When the reaction PH3(g) → PH2* + H* (dissociative adsorption; PH2 goes to the Ga atom and H to the As atom) at two bonded surface atoms (bare Ga and bare As) on clean Al0.5Ga0.5As (110) facet (1.36 nm² simulation cell) is calculated with r2SCAN+rVV10 (remark: one random arrangement of the alloy), the length of the newly formed P-Ga bond in the product is 2.33 angstrom and the length of the newly formed H-As bond in the product is 1.51 angstrom.
We ran r2SCAN ΔSCF on r2SCAN+rVV10 geometries on a Sn atom (in C6H17N3Sn; bonded to 3 N, and to O of the surface) of the adsorbed product of the step O-Sn(NMe2)3* + H → O-Sn(NMe2)2(NMeCH2)* + H2 (earlier: Sn(NMe2)4 binds at O-H and loses NMe2 as HNMe2) on α-cristobalite SiO2(101) with 4.9 Q³ silanols/nm² (surface coverage 0.61 nm⁻²) (remark: not checked against measurements; the product may have lower forms) and found that its initial-state part of the Sn 3d5/2 shift (relative to Sn bonded to 4 N in gaseous Sn(NMe2)4) is 1.78 eV.
We ran r2SCAN meta-GGA on the F_O defect in a-In-Zn-O (In/Zn = 1/1) (charge -1, as a fluoride ion, with two electrons trapped near it, with F bonded to Zn at 1.93 Å, Zn at 2.17 Å, Zn at 2.32 Å) (remark: a learned potential made the glass; in a larger cell the conduction band may take its electrons) and found that its harmonic frequency of the defect's highest localized mode with the host clamped is 365 cm⁻¹ and its Bader partial charge on that fluorine is -0.80 e.
When GaMe3 adsorbed on a free monolayer of WSe2 (coverage 0.66 per nm², intact) is calculated with HSE06-D3//r2SCAN+rVV10 (remark: not checked against measurements), the adsorption energy (negative if bound) is -0.78 eV.
When dissociative ionization of gaseous CClBr into CCl + Br⁺ + 2 e⁻ by electron impact is calculated with ωB97M-V//ωB97X-D3(BJ), the reaction threshold energy from thermochemistry at 0 K is 14.27 eV.
When H2 adsorbed on a full inhibitor layer of bis(dimethylamino)dimethylsilane (bound by SiMe2(NMe2)2 + H* → SiC4H12N* + C2H7N; 2.0 per nm²) on β-Si3N4(0001) slab carrying 6.0 OH and 6.0 NH surface groups per nm² (1.50 nm² periodic slab model) is calculated with r2SCAN+rVV10 (remark: the slab has a lower form), the shortest H–H distance between the molecule and the surface is 2.76 angstrom and the net Bader charge of the adsorbed molecule is 0.00 e.
When CO on S's site in free-standing monolayer 2H-MoS2 is calculated with r2SCAN+rVV10 (remark: such values missed their lab check), the (-/2-) CTL above the VBM is 2.39 eV, the (-/2-) CTL below the CBM is -0.62 eV and the vacuum-aligned ε(-1/-2) is -3.77 eV.
When the reaction SiH3* + H* → SiH2* + H2(g) (elimination from an adsorbed fragment; the group's H leaves with the other site's H) at two neighbouring atoms of a step's edge (Si-SiH3 and Si-H) on otherwise H-terminated Si(001)-(2×1) with nonrebonded SB steps (4.73 nm² simulation cell) is calculated with HSE06-D3(BJ)//r2SCAN+rVV10 (remark: not checked against measurements; other bonds change too; the path's product lies well above the lowest), the reaction energy including product desorption is 2.24 eV, the reaction energy with products still adsorbed is 2.18 eV and the desorption energy of the volatile product is 0.06 eV.
We ran PBEsol on HSE06 geometries on a Fe_Ti center in rutile (TiO2) (charge +2, spin 2, about Cs symmetry, nucleus: O with 1 Fe at 1.85 Å and 2 Ti at 1.97 to 1.99 Å, 1.85 Å from the atom with the most spin) and found that its ¹⁷O isotropic hyperfine coupling constant is -0.41 MHz, its axial component of the ¹⁷O hyperfine tensor, (A∥ − A_iso)/2 is 2.14 MHz, its electric quadrupole interaction constant eQV_zz/h of O-17 is -4.45 MHz and its atomic spin population (Voronoi partitioning) is 0.058 electrons.
When the first transition state in the aqueous cleavage of the Si-H bond of Si(GeH3)(SiH3)(OH)-H (a cluster model of SiGe) by F⁻ (3 further explicit waters, etchant at 1 mol/L, associative path; at this point: Si-F forms) is calculated with ωB97M-V/SMD//B3LYP-D4, the WBI of the Si–H bond to the leaving group is 0.88, the IAO charge on the central Si atom is 0.84 e, the IAO charge q(H) of the leaving atom is -0.19 e and the Wiberg bond index (WBI) for the incipient Si–F bond is 0.18.
We ran ωB97M-V//ωB97X-D3(BJ) on OH⁻ formation from WF(OH) by gas-phase DEA with loss of neutral WF (remark: not checked against measurements; a ground state's spin is unsure) and found that its reaction threshold energy from thermochemistry at 0 K is 3.89 eV.
When an O atom (bonded to 1 In, 1 Ga and 1 Zn at 1.83 to 2.14 Å) in low-density a-InGaZnO4 model with ρ = 5.53 g·cm⁻³ (quenched sample no. 1, free of defects) is calculated with LAK on r2SCAN geometries (remark: such values missed their lab check; a learned potential made the glass), the C_Q (e²qQ/h) of ¹⁷O is -3.70 MHz.
When the bcc Mo Σ33(554)[1-10] STGB is calculated with r2SCAN meta-GGA, the largest interstitial void radius, measured to the nearest nucleus is 2.17 angstrom.
When the gas-phase dissociative electron attachment e⁻ + 2-C5F8 → CF3CCCF2 + CF3⁻ (parent molecule: octafluoro-2-pentyne) is calculated with ωB97M-V//ωB97X-D3(BJ) (remark: not checked against measurements), the reaction threshold energy from thermochemistry at 0 K is 1.78 eV.
We ran B2GP-PLYP-D3(BJ)//ωB97X-D3(BJ) on the gas-phase ion-pair formation e⁻ + Ta(allyl)Cl4 → TaCl4⁻ + allyl⁺ + e⁻ (remark: not checked against measurements; a ground state's spin is unsure) and found that its reaction threshold energy from thermochemistry at 0 K is 8.30 eV.
We ran harmonic transition-state theory on RPBE//rev-vdW-DF2 on the formation of CHOH* and H* from adsorbed CH2OH on (010)-oriented ScSi with Sc/Si surface termination (Miller indices for c < a < b) and found that its log₁₀ of the forward rate constant k_f (s⁻¹) at 200 °C is -5.8, its log₁₀ of the forward rate constant k_f (s⁻¹) at 300 °C is -2.6, its log₁₀ of the forward rate constant k_f (s⁻¹) at 400 °C is -0.3 and its log10 of the backward rate constant in site⁻¹ s⁻¹ at 300 °C and unit coverages is 4.0.